First-principles data

Formula & Space group & System & Method & Remark & Result \\
\hline
monoclinic Al8P2As3Sb3 & Cm & tellurium incorporated on the antimony sublattice (site 1 of 3), 1/12 substitution & DFT (r2SCAN) & - & theoretical maximum bandgap in the neighbourhood of the Fermi energy 1.223 eV; theoretical E_gap (HOMO-LUMO) 0.000 eV \\
rhombohedral ZrTi4N2 & R-3m & neutral missing zirconium atom, relative to the pure elements, supercell of 28 atoms & hybrid DFT (HSE06) & doubtful: it includes the strain energy of another functional's geometry & ΔEf 1.1 eV \\
tetragonal CoNi3Cu4 & P4mm & - & vdW-DF-cx & - & mean density of states in a window of roughly ±0.4 eV centred on EF 0.900 states/eV per atom; DOS spin polarization near EF -54.90 %; largest local magnetic moment (spin contribution) 1.580 Bohr magnetons \\
cubic Ba6HfO8 & Fm-3m & - & SevenNet-0 (machine-learned potential) & - & formation enthalpy -2.8 eV atom⁻¹ \\